tetragonal MgAg2SnTe4 (magnesium silver tin telluride) (I-42m, #121), point defect Zn_Mg, 1 of 5 replaced; DFT-r2SCAN; length of lattice vector a 6.397 angstrom; unit cell dimension c 13.04 angstrom; doped-site bond distance d_avg, averaged over the 4 nearest neighbours 2.692 angstrom; lattice volume change on a per-atom basis -0.904 %
trigonal PdBaSbO6 (P312, #149); DFT-r2SCAN; length of lattice vector a 5.254 angstrom; unit cell dimension c 5.840 angstrom
PdAgZn2 (P4/mmm); DFT-PBEsol; length of lattice vector a 2.946 angstrom; unit cell dimension c 6.661 angstrom
Ba3Zr2TiO9 (P-3m1), Rb substituting for Ba (site 2 of 2), 1 in 9; DFT-PBEsol; length of lattice vector a 5.811 angstrom; unit cell dimension c 7.115 angstrom; doped-site bond distance d_avg, averaged over the 12 nearest neighbours 2.965 angstrom; lattice volume change on a per-atom basis 0.098 %